Computed values

rev-vdW-DF2 run on a 2-atom Au cluster on monolayer WSe2, unreacted with the surface (remark: the same calculation in r2SCAN+rVV10 missed its lab check) finished: energy of the heaped or upright form less the flat-lying form = -0.36 eV
rev-vdW-DF2 run on Al cluster of 3 atoms on the Si(111) surface, each top Si site bearing a single CH₃, unreacted adsorbed state (remark: the same calculation in r2SCAN+rVV10 missed its lab check) finished: energy of the heaped or upright form less the flat-lying form = -0.01 eV
GGA-PBEsol run on Ti_4/α-cristobalite SiO₂(101) with 4.9 single Si–OH groups per nm², unreacted adsorbed state (remark: the same calculation in r2SCAN+rVV10 missed its lab check; may include a change of the surface itself; rests on an intact structure that is metastable against reacting with the surface; the flat form isn't level) finished: energy of the heaped or upright form less the flat-lying form = -0.61 eV
GGA-PBEsol run on Au_2/θ-TaN(0001)-Ta (clean surface, Ta-terminated), unreacted adsorbed state (remark: the same calculation in r2SCAN+rVV10 missed its lab check; the heaped form may be barely stable, or a saddle) finished: energy of the heaped or upright form less the flat-lying form = 2.52 eV
GGA-PBEsol run on a 2-atom W cluster on hydroxylated α-Al2O3(0001), with 15.3 bridging OH per nm², unreacted with the surface (remark: the same calculation in r2SCAN+rVV10 missed its lab check; may include a change of the surface itself; rests on an intact structure that is metastable against reacting with the surface; the flat form isn't level) finished: energy of the heaped or upright form less the flat-lying form = -0.07 eV
rev-vdW-DF2 run on 4-atom Ru cluster on the bare AlN(101̄0) surface, unreacted adsorbed state (remark: the same calculation in r2SCAN+rVV10 missed its lab check; a larger cell may hold a lower, longer shape; its magnetic state differs between methods) finished: energy of the heaped or upright form less the flat-lying form = 0.78 eV
GGA-PBEsol run on cluster of 5 Mo atoms on Cu(111), unreacted adsorbed state (remark: the same calculation in r2SCAN+rVV10 missed its lab check) finished: energy of the heaped or upright form less the flat-lying form = 0.34 eV
RPBE run on cluster of 5 W atoms on Ti(0001), unreacted adsorbed state (remark: the same calculation in r2SCAN+rVV10 missed its lab check; the slab's magnetism may be an artefact) finished: energy of the heaped or upright form less the flat-lying form = 0.81 eV
RPBE run on a 5-atom Au cluster on TiN(111), with a full layer of NH in the places of the next N, unreacted with the surface (remark: the same calculation in r2SCAN+rVV10 missed its lab check; a larger cell may hold a lower, longer shape; an idealized termination) finished: energy of the heaped or upright form less the flat-lying form = 0.79 eV
r2SCAN+rVV10 run on 2-atom Co cluster on the bare MgO(100) surface, unreacted adsorbed state (remark: this method missed its lab check) finished: energy of the heaped or upright form less the flat-lying form = 0.26 eV
r2SCAN+rVV10 run on cluster of 6 Zn atoms on Ru(0001), unreacted adsorbed state (remark: this method missed its lab check; a larger cell may hold a lower, longer shape) finished: energy of the heaped or upright form less the flat-lying form = 1.08 eV
GGA-PBEsol run on Sb_6 cluster on monolayer MoS₂, unreacted adsorbed state (remark: the same calculation in r2SCAN+rVV10 missed its lab check; the flat form isn't level) finished: energy of the heaped or upright form less the flat-lying form = -1.86 eV
GGA-PBEsol run on W_3/β-Si₃N₄(0001) (bare surface), unreacted adsorbed state (remark: the same calculation in r2SCAN+rVV10 missed its lab check; the surface is metastable, as it has a lower form) finished: energy of the heaped or upright form less the flat-lying form = 0.52 eV
rev-vdW-DF2 run on supported W3 cluster on the bare (101̄0) facet of ZnO in the wurtzite (B4) structure, unreacted adsorbed state (remark: the same calculation in r2SCAN+rVV10 missed its lab check; rests on an intact structure that is metastable against reacting with the surface) finished: energy of the heaped or upright form less the flat-lying form = 0.01 eV
rev-vdW-DF2 run on Al_3/graphene, unreacted adsorbed state (remark: the same calculation in r2SCAN+rVV10 missed its lab check) finished: energy of the heaped or upright form less the flat-lying form = -0.05 eV
r2SCAN+rVV10 run on Sb_6/β-Mo₂N(001) (bare surface), unreacted adsorbed state (remark: this method missed its lab check; the slab's magnetism may be an artefact) finished: energy of the heaped or upright form less the flat-lying form = 1.62 eV
r2SCAN+rVV10 run on 6-atom Ta nanocluster on a single-layer 1T-HfS₂ nanosheet, unreacted adsorbed state (remark: this method missed its lab check; rests on an intact structure that is metastable against reacting with the surface) finished: energy of the heaped or upright form less the flat-lying form = -1.89 eV
r2SCAN+rVV10 run on cluster of 2 Au atoms on W(110), unreacted adsorbed state (remark: this method missed its lab check) finished: energy of the heaped or upright form less the flat-lying form = 2.14 eV
rev-vdW-DF2 run on Au_2 on monolayer h-BN, unreacted adsorbed state (remark: the same calculation in r2SCAN+rVV10 missed its lab check) finished: energy of the heaped or upright form less the flat-lying form = -0.60 eV
rev-vdW-DF2 run on Cu_6 on clean monoclinic HfO₂(1̄11), unreacted adsorbed state (remark: the same calculation in r2SCAN+rVV10 missed its lab check) finished: energy of the heaped or upright form less the flat-lying form = 0.35 eV
rev-vdW-DF2 run on a 6-atom Mn cluster on monolayer WS2, unreacted with the surface (remark: the same calculation in r2SCAN+rVV10 missed its lab check; the program warned about an electronic state; the flat form isn't level) finished: energy of the heaped or upright form less the flat-lying form = -1.73 eV